{"formula": "clean (0001) surface of ruthenium", "case": "reaction Hf(NMe2)4 → C8H23HfN4* + H* (by C-H scission; Hf(NMe2)4 = tetrakis(dimethylamido)hafnium) at a full inhibitor layer of benzenethiol (bound by PhSH → C6H5S* + ½ H2; 1.9 per nm²), less one molecule per cell,, A = 1.57 nm² per cell", "xc": "r²SCAN+rVV10", "transition-state C–H distance (reacting atoms) [Å]": 1.49, "transition-state H–Ru distance (reacting atoms) [Å]": 1.68, "transition-state C–Ru distance (reacting atoms) [Å]": 2.28}
{"formula": "Si(100)-(2×1), with one H on each dimer atom, carrying the product of Ru(chd)(CO)3 → Ru(chd)(CO)2* + CO", "case": "reaction RuH(chd)(CO)2* + H2 → RuH(chd)(CO)(H2)* + CO, A = 1.18 nm² per cell", "xc": "r²SCAN+rVV10", "remark": "not checked against measurements; an unconfirmed saddle; other bonds change too; the saddle may be that of another motion", "transition-state energy relative to the adsorbed state [eV]": 1.78, "TS energy relative to separated reactants [eV]": 1.72}
{"formula": "bare TiC(100)", "case": "reaction Ru(tmm)(CO)3 → C7H5O3Ru* + H* (by C-H scission; Ru(tmm)(CO)3 = tricarbonyl(trimethylenemethane)ruthenium), 1.21 nm² cell, gas at 10 Pa", "xc": "transition-state theory on r²SCAN+rVV10", "remark": "this method missed its lab check on sticking probabilities; a lower, reacted state exists; the product can fall back, so it assumes a further step that takes 1 s; with estimated vibrations", "log10 of the site-normalized net reaction rate in s⁻¹ at 150 °C, with competing channels neglected": -16.9, "log10 of the site-normalized net reaction rate in s⁻¹ at 250 °C, with competing channels neglected": -14.0, "log10 of the site-normalized net reaction rate in s⁻¹ at 350 °C, with competing channels neglected": -14.2, "log10 of the site-normalized net reaction rate in s⁻¹ at 450 °C, with competing channels neglected": -14.5}
{"formula": "4H-SiC(0001), with one OH on each top Si atom", "case": "bis(cyclopentadienyl)ruthenium adsorbed, 0.98 nm² cell", "xc": "rev-vdW-DF2//r²SCAN+rVV10", "remark": "not checked against measurements; on the hexagonally stacked one of this polytype's two terraces", "ΔE_ads for the molecularly adsorbed state (negative = stable) [eV]": -0.46}
{"formula": "pristine (100) surface of TiN", "case": "dicarbonyl(cyclopentadienyl)(ethyl)ruthenium adsorbed on a full inhibitor layer of butanethiol (bound by BuSH → C4H9S* + ½ H2; 5.6 per nm²), less one molecule per cell,, A = 1.78 nm² per cell", "xc": "r²SCAN+rVV10", "remark": "its electronic state is in doubt; the reference layer relaxed to a lower form", "d_min(Ru_molecule–H_inhibitor) [Å]": 3.01, "z(Ru, precursor) − z(top heavy atom, undisturbed layer) [Å]": 2.7, "net Bader charge on the adsorbed molecule [e]": 0.01}
{"formula": "non-crystalline Si₃N₄ with 4.3 surface NH₂ and 4.3 surface NH per square nanometer", "case": "reaction N-H* + Ru(EtCp)(NC4H4) → N-Ru(EtCp)* + pyrrole (Ru(EtCp)(NC4H4) = (ethylcyclopentadienyl)(pyrrolyl)ruthenium), 1.16 nm² slab cell, gas phase at 10 Pa", "xc": "transition-state theory on HSE06-D3(BJ)//r²SCAN+rVV10", "remark": "r2SCAN+rVV10 missed its lab check on sticking probabilities; an upper limit; its edge-sharing tetrahedra may be unusually reactive; one patch of a glass that a learned potential made; the slab has a lower form", "log10 of the site-normalized net reaction rate in s⁻¹ at 150 °C, with competing channels neglected": -4.9, "log10 of the site-normalized net reaction rate in s⁻¹ at 250 °C, with competing channels neglected": -4.3, "log10 of the site-normalized net reaction rate in s⁻¹ at 350 °C, with competing channels neglected": -3.8, "log10 of the site-normalized net reaction rate in s⁻¹ at 450 °C, with competing channels neglected": -3.5}
{"formula": "amorphous SiO₂ with 4.1 OH per nm² after the reaction O-H* + MoCp2H2 → O-MoH(C₅H₅)₂* + H₂", "case": "reaction MoH(C5H5)2* + H2 → MoH2(C5H5)2* + H* (with that H on an atom that held the fragment, and then MoC10H12 leaves to the gas), A = 1.45 nm² per cell", "xc": "optB88-vdW//r²SCAN+rVV10", "remark": "not checked against measurements; one patch of a glass that a learned potential made; the precursor's own reaction is doubtful; the slab has a lower form", "reaction energy from the separated reactants to the adsorbed products [eV]": -0.15, "reaction energy including product desorption, relative to the separated reactants [eV]": 1.23, "byproduct desorption energy, E_des [eV]": 1.38}
{"formula": "amorphous HfO2 with 6.7 OH per nm²", "case": "reaction [C6H6N]* + LaCp3 → C5H5* + [C6H6N]La(C5H5)2 (LaCp3 = tris(cyclopentadienyl)lanthanum) at a full inhibitor layer of aniline (bound by aniline + OH* → C6H6N* + H2O; 4.2 per nm²), 1.19 nm² cell", "xc": "r²SCAN+rVV10", "remark": "not checked against measurements; from a constrained structure, not a true saddle; one patch of a glass that a learned potential made; the constraint may raise the top", "TS energy relative to separated reactants [eV]": 1.37, "transition-state energy relative to the adsorbed state [eV]": 2.32}
{"formula": "clean (110) surface of tungsten", "case": "tetrakis(dimethylamido)hafnium adsorbed on a full inhibitor layer of (3-aminopropyl)triethoxysilane (bound by APTES → SiC7H18NO2* + C2H5O*; 1.3 per nm²), less one molecule per cell,, A = 1.48 nm² per cell", "xc": "r²SCAN+rVV10", "remark": "not checked against measurements; the inhibitors move aside, over an unknown barrier", "ΔE_ads for the molecularly adsorbed state (negative = stable) [eV]": -2.53}
{"formula": "uncovered cubic TaN(100) in a distorted form", "case": "reaction Mo(cht)(CO)3 → C10H7MoO3* + H* (by C-H scission, on the surface's metal atoms; Mo(cht)(CO)3 = tricarbonyl(cycloheptatriene)molybdenum), 1.54 nm² slab cell, gas phase at 10 Pa", "xc": "transition-state theory on r²SCAN+rVV10", "remark": "this method missed its lab check on sticking probabilities; a structure isn't fully relaxed; its electronic state is in doubt; the ideal slab's distortion is peculiar to this cell", "log10(k_−1/s⁻¹) for the reverse step at 250 °C": 4.1}
{"formula": "clean (111) surface of copper", "case": "reaction [C2H2N3]* + Ru(tmm)(CO)3 → [C2H2N3]Ru(tmm)(CO)2* + CO (Ru(tmm)(CO)3 = tricarbonyl(trimethylenemethane)ruthenium) at a full inhibitor layer of 1,2,4-triazole (bound by triazole → C2H2N3* + ½ H2; 5.4 per nm²), less one molecule per cell,, A = 1.48 nm² per cell", "xc": "r²SCAN+rVV10", "remark": "not checked against measurements", "reaction energy from the separated reactants to the adsorbed products [eV]": 0.31, "reaction energy including product desorption, relative to the separated reactants [eV]": 0.57}
{"formula": "hydroxylated (1̄11) surface of monoclinic ZrO₂, with 4.5 bridging OH groups per nm²", "case": "reaction O-H* + Ru(EtCp)(dmpd) → O-Ru(EtCp)* + Hdmpd (Ru(EtCp)(dmpd) = (2,4-dimethylpentadienyl)(ethylcyclopentadienyl)ruthenium), A = 1.33 nm² per cell", "xc": "optB88-vdW//r²SCAN+rVV10", "remark": "r2SCAN+rVV10 missed its lab check on barriers", "transition-state energy relative to the adsorbed state [eV]": 1.37, "TS energy relative to separated reactants [eV]": 0.25}
{"formula": "hydroxylated (0001) face of hexagonal wurtzite ZnO with OH in bridging positions at 5.6 groups per nm²", "case": "reaction O-H* + RuCp2 → O-Ru(C5H5)* + CpH (RuCp2 = bis(cyclopentadienyl)ruthenium), A = 1.08 nm² per cell", "xc": "r²SCAN+rVV10", "remark": "this method missed its lab check on barriers; the polar slab has an unscreened field", "transition-state energy relative to the adsorbed state [eV]": 1.81, "TS energy relative to separated reactants [eV]": 1.00}
{"formula": "amorphous Al₂O₃ surface with 7.2 F atoms per nm²", "case": "reaction Ru(EtCp)2 → Ru(EtCp)* + EtCp* (Ru(EtCp)2 = bis(ethylcyclopentadienyl)ruthenium), 1.11 nm² slab cell, gas phase at 10 Pa", "xc": "transition-state theory on r²SCAN+rVV10", "remark": "this method missed its lab check on sticking probabilities; an unconfirmed saddle; crowded by its periodic images; one patch of a glass that a learned potential made; the saddle may be that of another motion; the slab has a lower form; with estimated vibrations", "Arrhenius activation energy Ea with the adsorbed state as initial state, T = 250 °C [eV]": 3.57, "log₁₀ of the Arrhenius prefactor for the surface reaction starting from the adsorbed state, in s⁻¹, at 250 °C": 12.9, "common logarithm of the forward reaction rate coefficient (per second, from the adsorbed state) at 250 °C": -21.5, "log10(k_−1/s⁻¹) for the reverse step at 250 °C": 8.7, "log10 of the gross forward rate per site in s⁻¹ at 250 °C, not corrected for the reverse reaction": -23.9}
{"formula": "clean (0001) surface of cobalt", "case": "reaction [C2H3O2]* + CoCp2 → C5H5* + [C2H3O2]Co(C5H5)* (CoCp2 = bis(cyclopentadienyl)cobalt) at a full inhibitor layer of acetic acid (bound by AcOH → C2H3O2* + ½ H2; 6.8 per nm²), less one molecule per cell,, A = 1.47 nm² per cell", "xc": "optB88-vdW//r²SCAN+rVV10", "remark": "not checked against measurements; an unconfirmed saddle; its electronic state is in doubt", "transition-state energy relative to the adsorbed state [eV]": 1.81}
{"formula": "bare Mo(110)", "case": "reaction Mo(cht)(CO)3 → Mo(cht)(CO)2* + CO* (Mo(cht)(CO)3 = tricarbonyl(cycloheptatriene)molybdenum) at a full inhibitor layer of aniline (bound by aniline → C6H6N* + ½ H2; 2.6 per nm²), 1.54 nm² cell, gas at 10 Pa", "xc": "transition-state theory on rev-vdW-DF2//r²SCAN+rVV10", "remark": "not checked against measurements; from a constrained structure, not a true saddle; the top is only an upper limit; the top may be a constrained point on the way into the layer; with estimated vibrations", "log10(k_−1/s⁻¹) for the reverse step at 250 °C": -9.2, "log10 of the reactive sticking coefficient at 250 °C": -28.0}
{"formula": "bare CoSi₂(111) slab with a Si-Co-Si top trilayer", "case": "MoCl5 adsorbed, A = 1.10 nm² per cell", "xc": "transition-state theory on r²SCAN+rVV10", "remark": "not checked against measurements; a lower, reacted state exists", "kB T² d ln k_des/dT for molecular desorption at 250 °C [eV]": 3.26, "lg(A/s⁻¹) for desorption of the undissociated molecule, T = 250 °C": 18.4, "log10 of the rate coefficient for molecular desorption in s⁻¹ at 150 °C": -20.5, "log10 of the rate coefficient for molecular desorption in s⁻¹ at 250 °C": -13.0, "log10 of the rate coefficient for molecular desorption in s⁻¹ at 350 °C": -8.0, "log10 of the rate coefficient for molecular desorption in s⁻¹ at 450 °C": -4.4}
{"formula": "a-TiO₂ (4.1 OH/nm²) bearing O-MoOCl₃* from O-H* + MoOCl₄ → O-MoOCl₃* + HCl", "case": "reaction MoOCl3* + H2 → MoHOCl2* + HCl, 1.46 nm² slab cell, gas phase at 10 Pa", "xc": "transition-state theory on rev-vdW-DF2//r²SCAN+rVV10", "remark": "not checked against measurements; one patch of a glass that a learned potential made; with estimated vibrations", "activation energy from the local Arrhenius slope for gaseous product desorption at 250 °C [eV]": 0.23, "log10 of the rate coefficient for desorption of the gaseous product in s⁻¹ at 250 °C": 11.9}
{"formula": "amorphous MoO₃ with 4.1 OH/nm² (model of the native oxide on Mo)", "case": "reaction RuCp2 → C10H9Ru* + H* (by C-H scission, and then H2O leaves to the gas, taking the surface's OH with it; RuCp2 = bis(cyclopentadienyl)ruthenium), A = 1.46 nm² per cell", "xc": "HSE06-D3(BJ)//r²SCAN+rVV10", "remark": "not checked against measurements; a structure isn't fully relaxed; its electronic state is in doubt; one patch of a glass that a learned potential made", "reaction energy including product desorption, relative to the separated reactants [eV]": 0.04}
{"formula": "bare Ta(110)", "case": "reaction SiMe3(NMe2) → SiMe3* + NMe2* (SiMe3(NMe2) = (dimethylamino)trimethylsilane), 1.23 nm² cell, gas at 10 Pa", "xc": "transition-state theory on optB88-vdW//r²SCAN+rVV10", "remark": "r2SCAN+rVV10 missed its lab check on sticking probabilities; a higher saddle may lie on the way; an unconfirmed saddle; with estimated vibrations", "common logarithm of the forward reaction rate coefficient (per second, from the adsorbed state) at 250 °C": 4.9}
{"formula": "hydroxylated rutile SnO2(110), with 4.7 terminal OH and 4.7 bridging OH per nm²", "case": "HfCl4 adsorbed, 1.29 nm² cell", "xc": "ωB97M-V//r²SCAN+rVV10", "remark": "not checked against measurements; sensitive to the slab's thickness", "ΔE_ads for the molecularly adsorbed state (negative = stable) [eV]": -2.15}
{"formula": "amorphous WO3 with 4.1 OH per nm² (a model of tungsten's native oxide), carrying the product of Ru(PhEt)(Et-chd) → Ru(PhEt)* + Et-chd", "case": "H2 adsorbed, A = 1.46 nm² per cell", "xc": "HSE06-D3(BJ)//r²SCAN+rVV10", "remark": "not checked against measurements; one patch of a glass that a learned potential made; the precursor's own reaction is doubtful", "ΔE_ads for the molecularly adsorbed state (negative = stable) [eV]": -0.12}
{"formula": "clean (111) surface of platinum", "case": "reaction C6H17N2Si* → CH2* + C5H15N2Si* at a full inhibitor layer of bis(dimethylamino)dimethylsilane (bound by SiMe2(NMe2)2 → SiC6H17N2* + ½ H2; 1.2 per nm²), A = 1.67 nm² per cell", "xc": "optB88-vdW//r²SCAN+rVV10", "remark": "r2SCAN+rVV10 missed its lab check on layers' densities and losses", "activation energy (E_act) [eV]": 1.29}
{"formula": "dimerized Ge(100)-(2×1) surface saturated with one H atom per dimer atom", "case": "reaction Ge-H* + SiCl4 → Ge-Cl* + SiHCl3, 1.28 nm² slab cell, gas phase at 10 Pa", "xc": "transition-state theory on optB88-vdW//r²SCAN+rVV10", "remark": "r2SCAN+rVV10 missed its lab check on sticking probabilities", "log10 of the site-normalized net reaction rate in s⁻¹ at 150 °C, with competing channels neglected": -11.1, "log10 of the site-normalized net reaction rate in s⁻¹ at 250 °C, with competing channels neglected": -8.9, "log10 of the site-normalized net reaction rate in s⁻¹ at 350 °C, with competing channels neglected": -7.4, "log10 of the site-normalized net reaction rate in s⁻¹ at 450 °C, with competing channels neglected": -6.2}